Simulation summary

β-Si3N4(0001) surface terminated with 6.0 NH2 and 6.0 NH per nm², band of the symmetric C-H stretch of CH3 bonded to N (3 modes per cell) at the reacting site before the step N-Hf(NH2)(NMe2)2* + NH3 → N-Hf(NH2)2(NMe2)* + HNMe2 (earlier: Hf(NMe2)4 binds at N-H and loses NMe2 as HNMe2, then NH3 replaces the grafted group's NMe2 with NH2, releasing HNMe2), computational cell 1.5 nm² in area
functional: rev-vdW-DF2
remark: not checked against measurements
integrated IR absorption intensity per cell, polarised along the surface normal: 73 km/mol